DFT results

When AgHg2GaTe4 [I-42m] is calculated with WC, the energy of formation is -0.17 eV/atom.
We ran GGA-PBEsol on NaBaLaBr₆ [P3, No. 143] and found that its energy of formation is -2.15 eV/atom.
When W₂Co₃Al [Cmmm, No. 65] is calculated with OFR2 (remark: doubtful: it includes the strain energy of another functional's geometry), the energy of formation is -0.08 eV/atom.
When Cs₂RbIr₃S₆ [Cm, No. 8] is calculated with TM, the energy of formation is -0.72 eV/atom.
When TaW₃ [P2/m, No. 10] is calculated with r²SCAN, the energy of formation is -0.08 eV/atom.
When K2ZnSe2 [Ibam] is calculated with HSE, the energy of formation is -1.17 eV/atom.
We ran PET-OMAD-S (machine-learned potential) on HgCu [P-6m2] and found that its energy of formation is 0.18 eV/atom.
When AlScIn2N4 [C2/m] is calculated with r²SCAN, the energy of formation is -0.75 eV/atom.
When KCd₄Sb₃ [P4/mmm, No. 123] is calculated with r²SCAN, the energy of formation is -0.25 eV/atom.
We ran GGA-PBEsol on Ga₃AlSbN₃ [Pm, No. 6] and found that its energy of formation is -0.33 eV/atom.
We ran HSE on ScAlB₄ [P6/mmm, No. 191] ((1+1) SL) (remark: doubtful: it includes the strain energy of another functional's geometry) and found that its energy of formation is -0.49 eV/atom.
When BaCd₃Te₄ [P4/mmm, No. 123] is calculated with GGA-PBEsol, the energy of formation is -0.52 eV/atom.
We ran r²SCAN on Zn2CdS2Se [P3m1] and found that its energy of formation is -0.63 eV/atom.
We ran SevenNet-l3i5 (machine-learned potential) on Mg₂HfTiO₆ [R3, No. 146] and found that its energy of formation is -3.05 eV/atom.
When LaCu₂BiO₂S₂ [P4mm, No. 99] is calculated with MS-B86bl, the energy of formation is -1.26 eV/atom.
We ran TM on Cu₃GeN [Pm-3m, No. 221] and found that its energy of formation is 0.39 eV/atom.